Crystal; System; Method; Wiberg bond index of the Si–Si bond to the leaving group; Intrinsic atomic orbital partial charge on the central silicon atom [e]; IAO atomic charge on the departing Si atom [e]
second transition state in the aqueous cleavage of the Si-Si bond of Si(SiH3)2(OH)-SiH3 (a cluster model of silicon) by water (helped by ethylenediamine); "3 further explicit waters, etchant at 1 mol/L, associative path; at this point: Si-Si breaks and H transfer"; ωB97M-V/SMD//B3LYP-D4; 0.63; 0.81; 0.06